Calculated properties

The recoil ejection of H from the surface of Si(110), with one H on each top Si atom, then modified (added H: 4.8 per nm²) (kick along the outward normal to the H atom, which has 1 H-Si bond to the surface and is outermost, 1.25 nm² cell at 0 K) was studied in r2SCAN molecular dynamics (remark: this method missed its lab check on differences between elements' cohesive energies; from the kinematics of one elastic head-on hit from behind, so not a sputtering threshold), where its minimum He ion energy to give the threshold recoil equals 6.13 eV, its minimum Ne ion energy to give the threshold recoil equals 21.8 eV, its minimum Ar ion energy to give the threshold recoil equals 41.1 eV, its minimum Kr ion energy to give the threshold recoil equals 83.9 eV, its minimum Xe ion energy to give the threshold recoil equals 130 eV and its minimum electron energy to give the threshold recoil equals 1.81 keV. Within r2SCAN molecular dynamics, the recoil ejection of F from the surface of initially clean Ge(100)-p(2×2) (asymmetric dimers) with 7.8 F/nm² added (topmost F, bonded to 1 surface Ge atom, initial velocity along the outward normal, 1.28 nm² supercell, T = 0 K) (remark: this method missed its lab check on differences between elements' cohesive energies; from the kinematics of one elastic head-on hit from behind, so not a sputtering threshold) is found to have a minimum He ion energy to give the threshold recoil of 9.29 eV, a minimum Ne ion energy to give the threshold recoil of 5.34 eV, a minimum Ar ion energy to give the threshold recoil of 6.11 eV, a minimum Kr ion energy to give the threshold recoil of 8.86 eV, a minimum Xe ion energy to give the threshold recoil of 12.1 eV and a minimum electron energy to give the threshold recoil of 44.3 keV.